PBEsol on HSE06 geometries run on wurtzite aluminium nitride [P6_3mc, #186], (Ga_Al + N_i) complex, charge +1, spin 1, about Cs symmetry, nucleus: Al with 4 N at 1.85 to 1.90 Å, 1.9 Å from the atom with the most spin finished: quadrupole coupling constant CQ(²⁷Al) = 13.5 MHz, net spin within the atom's Voronoi cell = 0.038 electrons
DD-PBE0 on HSE06 geometries run on theta-aluminum(III) oxide, (Hf_Al + Si_Al) complex, charge +1, spin 1/2, on the Al site with 4 O at a mean 1.77 Å and the Al site with 6 O at a mean 1.93 Å, about Cs symmetry, nucleus: Al with 6 O at 1.84 to 2.01 Å, 4.38 Å from the atom with the most spin (remark: this charge is never the stable one; the sign means little, as η is near 1) finished: quadrupole coupling constant CQ(²⁷Al) = -4.62 MHz